{"formula": "silicon-I", "case": "vanadium at a substitutional site, charge -1, spin 1, about Td symmetry, nucleus: V with 4 Si at 2.44 to 2.45 Å, part of the defect and with the most spin", "xc": "DD-PBE0 on HSE06 geometries", "remark": "not checked against measurements", "eQV_zz/h (⁵¹V) [MHz]": 0.00}
{"formula": "B4 zinc(II) oxide", "case": "vanadium-on-Zn substitution, charge +2, spin 1/2, about Cs symmetry, nucleus: V with 4 O at 1.80 to 1.82 Å, part of the defect and with the most spin", "xc": "DD-PBE0 on HSE06 geometries", "remark": "not checked against measurements", "eQV_zz/h (⁵¹V) [MHz]": -8.71}